According to r2SCAN+rVV10 with HSE06 band edges, the TiC (100)–1L antimonene interface (remark: this method failed a lab check: a barrier's change between two contacts, against spectra) has an n-type barrier height of 0.840 eV and a p-type barrier height of 0.629 eV.